HSE06 hybrid DFT gives S on O's site in rutile SnO2 (P42/mnm) (in its lowest form at each charge) (remark: not checked against measurements) a relaxation volume of the defect with charge 0 of 13.0 Å3, a dE_f/dε for biaxial strain in the (001) plane, tension positive, q = 0 of -205 meV/%, a minimum ∂E$_{form}$/∂ε over orientations, uniaxial tension along [100] with lateral relaxation, charge state 0 of -66 meV/% and a strain derivative of the defect formation energy for uniaxial stress along [100] (tensile strain positive), charge state 0, maximum over defect orientations of -20 meV/%. DFT (PBEsol) gives Co diffusion along the coincident-site Ru(0001)/TiN(111) heterointerface (N-terminated TiN) (16:13 supercell match, relative rotation 13.9°, with the strain (0.3% and 0.3%) applied to TiN) (remark: the same calculation in r2SCAN missed its lab check; an idealized interface) a substitutional Co energy relative to the most stable Co site there of 0.00 eV, an energy of the Co–vacancy complex on Ru sites above the most stable Co configuration there of 1.12 eV and an excess energy of interstitial or interstitialcy Co over the most favorable Co state there of 2.05 eV. r2SCAN meta-GGA predicts that N$_{i}$-N$_{i}$ in AlN (charge +1, C1 symmetry, local vibrational mode: the highest of 3, shared by the defect's N and N) has a harmonic frequency of 1306 1/cm and a harmonic frequency with ¹⁵N substituted for ¹⁴N at both N atoms of the defect of 1268 1/cm. r2SCAN-D4//ωB97X-D3(BJ) predicts that dissociative electron attachment to gas-phase GaCl$_2$(NiPr$_2$) producing GaCl$_2$⁻ and NiPr$_2$ (remark: not checked against measurements) has a 0 K thermochemical limit for the reaction of -0.07 eV. HSE06 hybrid DFT gives N_O defect near the interface between amorphous Al$_2$O$_3$ and the amorphous InGaZn$_4$O$_7$ beneath it (a-Al$_2$O$_3$ side, 0.0 Å from interface 1, local coordination 2 Al + 2 Zn) (remark: one site in one model; includes a wider rearrangement of the stack; not converged with the cell's size; this method missed its lab check) a (+2/+1) charge transition level above the VBM of amorphous InGaZn$_4$O$_7$ of 1.60 eV, a separation between the amorphous InGaZn$_4$O$_7$ conduction-band edge and the +2/+1 trap level, E$_C$ − E$_t$ of 0.87 eV, a (+2/+1) charge transition level above the VBM of amorphous Al$_2$O$_3$ of 1.45 eV and a separation between the amorphous Al$_2$O$_3$ conduction-band edge and the +2/+1 trap level, E$_C$ − E$_t$ of 3.98 eV. DD-PBE0 on HSE06 geometries predicts that Fe$_{Ga}$-Zn$_{Ga}$ in beta-Ga$_2$O$_3$ (C2/m, #12) (charge -1, spin 5/2, on the Ga site with 4 O at a mean 1.84 Å and the Ga site with 6 O at a mean 2.00 Å, about C1 symmetry, nucleus: O with 3 Ga at 1.86 to 2.08 Å and 1 Fe at 2.07 Å, 2.07 Å from the atom with the most spin) has a ¹⁷O isotropic hyperfine coupling constant of -9.86 MHz, an anisotropic ¹⁷O hyperfine coupling constant b (A∥ = a + 2b) of -2.88 MHz, an e²qQ/h for ¹⁷O of -2.79 MHz and a Voronoi spin population of the atom of 0.080 electrons. ωB97X-D3(BJ) gives the gas-phase insertion transition state [SiCl(CH$_3$)$_3$···SiF$_2$]‡ leading to CH$_3$SiCl(CH$_3$)SiF$_2$CH$_3$ (along the singlet reaction coordinate) a breaking Si–C bond length of 2.15 Å, a Mayer bond order for the Si-C bond being cleaved of 0.58, a Si–Si bond-forming distance of 2.35 Å, a Si-Si Mayer bond order (forming bond) of 0.85, a length of the forming Si–C bond of 2.20 Å and a MBO of the forming Si–C bond of 0.55. ωB97M-V//ωB97X-D3(BJ) predicts that the gas-phase dissociation CuCl(NCMe)⁻ (rearranged) → Cu(NCMe) + Cl⁻ (NCMe: acetonitrile) (remark: not checked against measurements; the ion may have a lower form) has a fragmentation energy at 0 K of 2.01 eV. binary-encounter-Bethe (BEB) theory on G0W0 levels//ωB97X-D3(BJ) gives gaseous SnHF (name: fluorohydridotin) (remark: not checked against measurements) an electron energy at the peak of the ionisation cross section of 70 eV. TASK on r2SCAN geometries gives Si$_3$Ge (P-4m2) doped with beryllium to 7.5×10²⁰ cm⁻³ (6.25% of the germanium sites) (long-range-ordered alloy, regularly spaced neutral dopants, constrained to the pristine r2SCAN cell, no SO coupling) (remark: the same calculation in HSE06 missed its lab check) a hole optical mass from rigid-band filling of the pure host to the same carrier concentration of 0.344 mₑ and an unscreened plasma energy E$_p$ for an equal density of holes in the frozen band structure of the undoped crystal of 2.46 eV. r2SCAN with HSE06 band edges gives W$_{i}$ in cubic La$_2$O$_3$ (Ia$\bar{3}$, #206) (remark: a lower state may be missing; an unsure finite-size correction; a charge may not be stable) a zero-phonon line energy E$_{ZPL}$ for capture of an electron by the defect with charge +4 of 2.50 eV, a relaxation energy E$_{rel}$ (electron capture, initial charge +4) of 1.04 eV, an average phonon energy for electron capture in charge state +4 of 48 meV, a lower-bound Huang-Rhys factor for capture of an electron by the defect with charge +4 of 21.7, a classical electron capture barrier ΔE$_b$ (initial charge +4) of 0.50 eV and an emission linewidth at 300 K for electron capture by the +4 charge state of 0.62 eV. r2SCAN meta-GGA gives S migration by the interstitial mechanism in α-quartz GeO2 (P3121) (path: the lowest for long-range travel along one line, charge 0) (remark: not checked against measurements) a diffusion energy barrier of 1.03 eV. r2SCAN+rVV10 predicts that initially bare Si(100), with buckled dimers (p(2×2)), after adsorbing 13.5 N per nm² (1.18 nm² cell) (remark: a rebuilt layer, which a real surface needn't reach) has a broken backbonds per supercell of 22. DFT (PBEsol) predicts that Au located at the Σ5 (001) twist grain boundary of bcc Mo (A = 0.99 nm² per solute) (remark: only its sign in r2SCAN was checked against measurements) has a Rice-Wang embrittlement energy per solute atom, signed negative for embrittlers and positive for cohesion enhancers, solute at its lowest-energy site on either fracture surface of -1.42 eV. PBEsol (partly with r2SCAN force constants) + T-matrix and Boltzmann transport gives Sr$_{Zn}$ in ZnInGaO$_4$ (R3m, #160) (ordered crystal model, 1E20/cm3 uncharged defects, 300 K, relaxation-time approx.) (remark: the same calculation in r2SCAN missed its lab check; the real, disordered material conducts heat much less well) a frequency up to which the spectral thermal conductivity integrates to 50% of κ$_{lat}$ of 1.4 THz and a phonon mean-free-path threshold below which 50% of heat conduction occurs of 120 nm. ωB97M-V//ωB97X-D3(BJ) gives gaseous Ni(OH)(hfac) (name: (hexafluoroacetylacetonato)(hydroxo)nickel) (remark: the singlet is spin-contaminated, so the true gap is probably about twice this) a ΔE$_{elec}$(singlet − triplet) of 0.45 eV. RPBE//rev-vdW-DF2 predicts that the reaction vtms* → Si(CH3)2(CHCH2)* + CH3* on Al/Cu-terminated η2-CuAl(001) (axes b < c < a) (vtms: vinyltrimethylsilane, SiC5H12) (remark: not checked against measurements) has a ΔE$_{rxn}$ (species adsorbed separately) of -0.03 eV. r2SCAN+rVV10//rev-vdW-DF2 predicts that conversion of surface-bound cyclo[C(CH$_3$)(O)CHCCHCH] to cyclo[C(CH$_3$)(O)CHCCCH] by O adatoms, with OH* as co-product, on Rh(100) (remark: not checked against measurements) has a ΔE$_{rxn}$ (species adsorbed separately) of 0.09 eV. HSE06 on r2SCAN geometries predicts that an In atom (with a share of the trapped electrons; neighbours O at 2.12, 2.18, 2.21 and 2.23 Å; nearest metal Ga at 2.61 Å; 1.56 Å from the defect) at an O vacancy with one H 4.2 Å away (charge -1; as H on metal; the missing O was bonded to 2 In and 2 Ga; the metals nearest to the vacant site are In at 1.6 Å, Zn at 1.8 Å, Ga at 1.9 Å, Ga at 3.1 Å and Ga at 3.6 Å) in non-crystalline In–Ga–Zn oxide with [In]:[Ga]:[Zn] = 2:3:1 (remark: such values missed their lab check, which had only other elements; a learned potential made the glass; it may ionize in a larger cell; metals trap two of the electrons, and in HSE06 such forms are almost never as stable as charge +1) has a ¹¹⁵In NQCC (C_Q) of -211 MHz and a η$_Q$ of 0.84. rev-vdW-DF2//r2SCAN+rVV10 gives the reaction HCl(g) → Cl(surface) + 1/2 H2(g) on initially bare Si0.5Ge0.5(100), with buckled dimers (p(2×2)), after adsorbing 4.9 Cl per nm² (1.23 nm² cell) (remark: r2SCAN+rVV10 missed its lab check on metals; one random arrangement of the alloy) a mean energy change of the reaction on going from zero to this coverage of -1.42 eV. PBEsol on rescaled r2SCAN geometries predicts that an isolated 0.74 nm thick (10$\bar{1}$1) slab of VSi$_2$ (P6$_2$22, #180) (16 atomic planes, both surfaces truncated at the Si plane 0.60 Å above the next Si plane) (remark: functionals differ widely on its moments) has a g(E$_F$), electronic density of states per atom at the Fermi level of 0.806 states/(eV atom). optB86b-vdW on r2SCAN geometries predicts that Fe$_{i}$ in Ti$_2$N (P4$_2$/mnm, #136) (remark: not checked against measurements) has a solution energy of Fe relative to bulk Fe of 3.01 eV. HSE06 hybrid DFT predicts that Cr$_{Si}$ in sinoite (Si$_2$N$_2$O) (total magnetization (μB): 1 for q = +1, 2 for q = 0) has a charge-state transition level (0/1+) referenced to the VBM of 0.77 eV and a charge-state transition level (0/1+) under the CBM of 5.82 eV. PBEsol on r2SCAN+rVV10 geometries predicts that a free-standing (111) film of 5 cation layers cut from polar orthorhombic (Pca21) HfO2 (polar axis c, with 4 × (O added as a peroxide) on each face per 45 Å² cell) (remark: not checked against measurements) has an energy of the uncleaved crystal above the bulk monoclinic phase (space group P21/c) of 60.0 meV per cation. r2SCAN meta-GGA gives Cl on C's site next to Mg on Si's site in 4H-SiC (P63mc) (4H polytype, charge +1, on the C site with 4 Si at 1.89 Å and the Si site with 4 C at 1.89 to 1.90 Å) (remark: such values missed their lab check) an initial-state ΔBE(Si 2p) vs. defect-free crystal (single atom at r = 3.8 Å from defect center) of -0.03 eV, an initial-state ΔBE(C 1s) vs. defect-free crystal (single atom at r = 4.0 Å from defect center) of 0.72 eV and a C 1s ΔBE (initial state, defective minus perfect crystal, 2-atom average at 4.1 Å from the defect center) of 0.74 eV. HSE06 (relaxed in HSE06) gives a substitutional nitrogen impurity (N_O) in an amorphous oxide of In and Zn in the atomic ratio 1:2 (O site, host bond lengths O–Zn 1.94 Å, O–In 2.17 Å, O–In 2.17 Å, O–Zn 2.32 Å, Fermi energy at the conduction-band edge, μ referenced to ½N$_2$ and ½O$_2$) (remark: a learned potential made the glass; not checked against measurements, and a related check on crystals missed; one site in one model) an energy of formation for charge state 0 of 4.67 eV. r2SCAN+rVV10 predicts that (Zn, Si) co-doped layered hexagonal AlN with 16.7% Zn and 16.7% Si on the cation sites, layers held flat (ε$_{xx}$ = ε$_{yy}$ = 0% referred to the wurtzite phase's (0001) plane, one SQS realization, Al$_{32}$Zn$_8$Si$_8$N$_{48}$) has an average effective coordination number of N of 3.3 and an average bond length of N of 1.803 Å. HSE06 on r2SCAN geometries predicts that a Ga atom (bonded to 4 O; 2.47 Å from the defect) at interstitial H (charge +1; as a hydroxyl; nearest metals Ga at 2.4 Å, Ga at 2.5 Å, In at 2.5 Å, Ga at 2.7 Å and Ga at 3.3 Å) in amorphous In-Ga oxide (In:Ga = 1:5) (remark: such values missed their lab check; a learned potential made the glass) has a C_Q (e²qQ/h) of ⁷¹Ga of 12.7 MHz. PW6B95-D3(BJ)//ωB97X-D3(BJ) gives the gas-phase formation of MoO$_2$(CH$_3$)$_2$ and Al(CH$_3$)$_2$Cl from MoO$_2$(CH$_3$)Cl and Al(CH$_3$)$_3$ via ligand exchange (remark: not checked against measurements; the saddle lies below the separated products; part of the path wasn't followed, so the barrier may be higher) a relative enthalpy ΔH of the singlet TS at 298 K (separated reactants as zero) of -50.0 kJ/mol. RPBE//rev-vdW-DF2 gives the reaction N2O* → N2* + O* on Ru(0001) precovered with 2.5 acac per nm² (1.59 nm² cell, acac: acetylacetonate) an E$_a$ from the adsorbed reactant of 0.12 eV, an E$_a$ of the reverse step, with the products adsorbed apart as the reference of 3.05 eV and an E$_a$,app (from the gas-phase reactant) of -0.02 eV. DFT (PBEsol) gives the band of the O-H stretch of OH bonded to Si (one mode per cell) at the reacting site before the step O-SiMe3* + SiH2Cl2 → O-SiH2Cl* + SiMe3Cl (earlier: SiMe3(NMe2) binds at O-H and loses NMe2 as HNMe2) on hydroxylated α-cristobalite SiO$_2$(101) (single silanols, 4.9 OH/nm²) (slab model with a cell area of 1.6 nm²) (remark: such values missed their lab check in r2SCAN+rVV10) a harmonic vibrational frequency of 3652 1/cm. r2SCAN+rVV10 gives the reaction HI(g) → I(surface) + 1/2 H2(g) on rearranged bare C54-TiSi$_2$(001) carrying 5.1 adsorbed I per nm² (in-plane supercell area: 1.57 nm2) (remark: not checked against measurements; a rebuilt layer, which a real surface needn't reach) a mean energy change of the reaction on going from zero to this coverage of -2.04 eV.